Calculated properties

atomic neon (one atom) on free-standing pristine ML 1H-MoS2; HSE06-D3(BJ) on r²SCAN+rVV10 geometries (remark: r2SCAN+rVV10 missed its lab check on the few such cases measured); adsorption energy (in its physisorption well, negative if bound) -0.047 eV; energy relative to the free gas (in its well within the opening) 8.51 eV
AlMe2Cl adsorbed on β-Si3N4(0001) with 6.0 NH2 and 6.0 NH per nm², intact molecule, surface coverage 0.67 nm^-2; HSE06-D3//r²SCAN+rVV10 (remark: not checked against measurements); adsorption energy (against half a free [AlMe2Cl]2 molecule) -1.19 eV
clean GaN(11-20) surface, reaction GaCH3(g) → GaCH3* (adsorption of a growth species), surface supercell of 1.14 nm²; RPBE//r²SCAN+rVV10 (remark: not checked against measurements); adsorption energy (negative if bound) -1.32 eV
trimethylaluminum on Ge(100)(2×1) with each dimer atom capped by one H, intact molecule, surface coverage 0.78 nm^-2; RPBE-D3//r²SCAN+rVV10 (remark: not checked against measurements); adsorption energy (against half a free Al2Me6 molecule) -0.09 eV
adsorbed AlCl3 on amorphous Al2O3 at an OH coverage of 7.2 groups per nm², intact molecule, surface coverage 0.90 nm^-2; RPBE-D3//r²SCAN+rVV10 (remark: not checked against measurements; one small patch, and a learned potential made the glass; the surface is metastable, as it has a lower form; a bond of the surface opens); adsorption energy (against half a free Al2Cl6 molecule) -1.75 eV
atomic Si on the Pd(100) surface, 1.6 Si atoms/nm², most stable site; BEEF-vdW on rescaled rev-vdW-DF2 geometries (remark: the same calculation in rev-vdW-DF2 missed its lab check on pure metals); adsorption energy (Si taken from solid Si, negative if exothermic) -2.01 eV
clean mixed-dimer InP(001)-(2×4) surface, reaction GaCl(g) → GaCl* (adsorption of a growth species), surface supercell of 2.77 nm²; HSE06-D3(BJ)//r²SCAN+rVV10 (remark: not checked against measurements; a bond of the slab itself opens); adsorption energy (negative if bound) -1.37 eV
CO2/SiO2 (single molecule on a pristine free-standing hexagonal bilayer); HSE06-D3(BJ) on r²SCAN+rVV10 geometries (remark: r2SCAN+rVV10 missed its lab check on the few such cases measured); adsorption energy (in its physisorption well, negative if bound) -0.171 eV; energy relative to the free gas (in its well within the opening) 0.237 eV
AlCl3 on bare tetragonal rutile GeO2(110), intact molecule, surface coverage 0.93 nm^-2; ωB97M-V//r²SCAN+rVV10 (remark: not checked against measurements; depends on the slab's thickness); adsorption energy (against half a free Al2Cl6 molecule) -2.11 eV
AlMe2Cl adsorbed on bare Si(100), with buckled dimers (p(2×2)), intact molecule, surface coverage 0.85 nm^-2; HSE06-D3//r²SCAN+rVV10 (remark: the same calculation in r2SCAN+rVV10 missed its lab check; partly dissociated, with a bond stretched by over 18%; at best metastable, as a reacted form is lower in r2SCAN+rVV10); adsorption energy (against half a free [AlMe2Cl]2 molecule) -1.41 eV
clean GaP(001)-2×4 with mixed dimers, reaction GaCl(g) → GaCl* (adsorption of a growth species), simulation cell of area 2.36 nm²; r²SCAN+rVV10 (remark: not checked against measurements; a bond of the slab itself opens); adsorption energy (negative if bound) -1.39 eV
clean Si(001)-2×1 whose outermost atomic layer is Ge, reaction Sb2(g) → Sb2* (adsorption of a growth species), surface supercell of 2.36 nm²; RPBE//r²SCAN+rVV10 (remark: not checked against measurements); adsorption energy (negative if bound) -2.34 eV
one Ne atom on free-standing pristine monolayer h-BN; HSE06-D3(BJ) on r²SCAN+rVV10 geometries (remark: r2SCAN+rVV10 missed its lab check on the few such cases measured); adsorption energy (in its physisorption well, negative if bound) -0.029 eV
AlMe2Cl adsorbed on AlN(0001), with OH on three in four of the top Al atoms and H2O on the rest, intact molecule, surface coverage 1.00 nm^-2; RPBE-D3//r²SCAN+rVV10 (remark: not checked against measurements; the slab has an unscreened polarization field; the surface is metastable, as it has a lower form); adsorption energy (against half a free [AlMe2Cl]2 molecule) -0.80 eV
one NO molecule on free-standing monolayer h-BN with a triangular nine-atom hole (six B and three N) whose 9 rim atoms each carry one H; rev-vdW-DF2 on r²SCAN+rVV10 geometries (remark: r2SCAN+rVV10 missed its lab check on the few such cases measured); adsorption energy (in its physisorption well on the way out, negative if bound) -0.235 eV; adsorption energy (in its physisorption well on the way in, negative if bound) -0.182 eV
adsorbed AlCl3 on clean anatase-TiO2(101), intact molecule, surface coverage 0.86 nm^-2; ωB97M-V//r²SCAN+rVV10 (remark: not checked against measurements); adsorption energy (against half a free Al2Cl6 molecule) -2.05 eV
atomic O on the Al-terminated γ-TiAl(110) surface, indices of the four-atom cell, 1.5 O atoms/nm², most stable site; r²SCAN+rVV10 on rescaled rev-vdW-DF2 geometries (remark: the same calculation in rev-vdW-DF2 missed its lab check on pure metals; the slab may have a lower magnetic state); adsorption energy (O taken from gaseous H2O minus H2, negative if exothermic) -2.06 eV
adsorbate-free c(4×4)β GaAs(001), reaction As4(g) → As4* (adsorption of a growth species), surface supercell of 1.28 nm²; RPBE//r²SCAN+rVV10 (remark: not checked against measurements); adsorption energy (negative if bound) 0.25 eV
O_ad on RuAl(100) (Al termination), O at its most stable site, 1.4 atoms/nm²; rev-vdW-DF2 (remark: this method missed its lab check on pure metals); adsorption energy (O taken from gaseous H2O minus H2, negative if exothermic) -1.24 eV
AlCl3 adsorbed on bare θ-TaN(0001), ending in Ta, coverage 1.12 per nm², intact; r²SCAN+rVV10 (remark: this method missed its lab check; the surface is metastable, as it has a lower form; at best metastable, as a reacted form is lower in r2SCAN+rVV10); adsorption energy (against half a free Al2Cl6 molecule) -2.22 eV
single Ar atom on a freestanding 1H-MoS2 monolayer with one S vacancy in the top surface; rev-vdW-DF2 on r²SCAN+rVV10 geometries (remark: r2SCAN+rVV10 missed its lab check on the few such cases measured); adsorption energy (in its physisorption well on the upper side, negative if bound) -0.135 eV
one Kr atom on free-standing graphene with a six-atom hole (one ring); rev-vdW-DF2 on r²SCAN+rVV10 geometries (remark: r2SCAN+rVV10 missed its lab check on the few such cases measured); adsorption energy (in its physisorption well, negative if bound) -0.127 eV
one NH3 molecule on free-standing nanoporous graphene (a C10 unit of two fused rings removed, 8 edge atoms each passivated by one H); RPBE-D3(0) on r²SCAN+rVV10 geometries (remark: r2SCAN+rVV10 missed its lab check on the few such cases measured); adsorption energy (in its physisorption well, negative if bound) -0.330 eV
AlCl3 adsorbed on amorphous HfO2 (F: 6.7 nm⁻²), intact molecule, surface coverage 0.84 nm^-2; rev-vdW-DF2//r²SCAN+rVV10 (remark: not checked against measurements; one small patch, and a learned potential made the glass; the surface is metastable, as it has a lower form); adsorption energy (against half a free Al2Cl6 molecule) -1.32 eV